Br4Ca2Cl3Cs3 (Immm, orthorhombic); HSE06 hybrid DFT; computed least direct gap 6.06 eV; computed band gap with spin-orbit coupling 5.90 eV